{"compound": "rhombohedral AlGa2InO6", "space_group": "R3, No. 146", "system": "R3 ordered phase, 23% dissimilar pairs", "method": "PBE", "E − E(R3 order, 54% unlike pairs) [meV atom⁻¹]": 1.944}